Simulation summary

Crystal, Symmetry, System, Method, Remark, Result
Tl8S2TeSe, P-1, -, HSEsol, -, volume per atom 31.3 Å^3/atom
rubidium oxide (Rb2O), -, "(10-10)-oriented film, about 14 Å thick", HSE06, -, ionisation energy 1.99 eV
ε-iron, -, "Cu_Fe, 1 in 36", optB86b-vdW, -, DOS near EF (about ±0.4 eV) 1.338 states/eV per atom; largest local magnetic moment (spin contribution) 0.269 μB
Mg2S2SeZn, Cmc2_1, "(1 1 0) surface plane, 6.0 Å film", HSE06, -, theoretical Eg (direct) 4.017 eV
Sr2ZnNBi, P21/m, "(010) surface, 6.3 Å film", r2SCAN, doubtful, EA 2.84 eV
ZrTa8Nb2, -, "(001) film, about 7 Å thick (on the ordered crystal's own axes), with V for the outermost Ta", r2SCAN, -, DOS near EF (about ±0.2 eV) 1.142 states/eV per atom
WIr2Ga intermetallic, P4/mmm, "(1 1 0) surface plane, 10.0 Å film", PBEsol, -, E_surf 2.79 J m⁻²
cobalt molybdenum phosphide CoMoP2, P6_3/mmc, "(11-20) surface plane, 8.2 Å film", WC, -, DOS near EF (about ±0.2 eV) 0.727 states/eV per atom
D019 MoCo3, P63/mmc, "(0001) surface, 6.0 Å film", PBEsol, -, average nearest-neighbor distance 2.441 angstrom; distance between the top and bottom atomic planes of the slab 3.955 angstrom; minimum atomic pair distance r_min 2.438 angstrom
TiTa4Mo5 intermetallic, P4/mmm, -, EAM (force field), -, Hill shear modulus 86.34 GPa; Young's modulus (Voigt–Reuss–Hill average) 227.8 GPa; elastic stiffness coefficient c11 303.3 GPa; elastic stiffness coefficient c12 163.8 GPa; elastic stiffness coefficient c13 162.7 GPa; elastic stiffness coefficient c33 301.9 GPa
MnCo3Ga2 intermetallic, P-3m1, "V_Ga^0 (site 3 of 3), 36-atom cell", r2SCAN, doubtful: the result may have an error that comes from the set-up or the analysis, mean outward relaxation of the nearest neighbours around the defect -0.040 angstrom
MgFe6Ge4, -, "(0001) film, about 13 Å thick (on the ordered crystal's own axes)", PBEsol, -, cell parameter a 4.954 angstrom; average nearest-neighbor distance 2.459 angstrom; vertical height h between the lowest and highest atoms 11.93 angstrom
CaPdIn2 intermetallic, Cmcm, -, MACE-MPA-0 (machine-learned potential), -, bulk modulus 52 GPa
ClO3SeSm, Pnma, "(0 1 0) surface plane, 7.1 Å film", PBEsol, -, E_surf 0.33 J m⁻²
vanadium manganese oxide V3MnO8, C2, "v_V^0 (site 2 of 2), 24-atom cell, from the pure elements", BEEF-vdW, not the ground state; doubtful: it includes the strain energy of another functional's geometry, defect formation energy 7.11 eV
W2Mo2S2Te5Se, Cm, -, r2SCAN+D3(BJ), -, enthalpy of mixing ΔH_mix from the Pm end members WMoSSe3 and WMoSTe3 2.518 meV per atom
α-PbO2-type tin dioxide, Pbcn, "(1 1 0) surface plane, 3.7 Å film", MACE-MPA-0 (machine-learned potential), -, E_surf 1.04 J m⁻²
ScAl5N6, P3m1, "neutral N vacancy (site 2 of 6), 48-atom cell, from the pure elements", HSE06, -, defect formation energy 4.19 eV
AsS2Sb2, C2/m, "Pb_As, 1 in 6", r2SCAN+D3(BJ), -, substitutional energy 0.93 eV
tantalum tin platinum sulfide TaSnPtS6, -, "V_S^0 (next to 1 Pt and 2 Sn) in a sheet, 27-atom cell", rev-vdW-DF2, -, DOS near EF (about ±0.4 eV) 0.255 states/eV per atom
alpha-O4Sr2V, -, "(1 0 0) surface plane, 3.8 Å film", HSE12s, -, largest local magnetic moment (spin contribution) 0.830 μB
AlCNb2 MAX phase, -, "Hg_Al, 1 in 8", PBEsol, -, DOS near EF (about ±0.4 eV) 0.388 states/eV per atom
MgAg2GeO4, I-4, "(100) surface, 5.0 Å film", HSE12s, doubtful: it includes the strain energy of another functional's geometry, E_surf 0.89 J m⁻²
Ba2Sr2Ca3 intermetallic, R-3m, "Sr_Ca^0 (next to 2 Ba and 6 Sr), 28-atom cell, from the pure elements", r2SCAN+SOC, doubtful: it includes the strain energy of another functional's geometry, defect formation energy -0.05 eV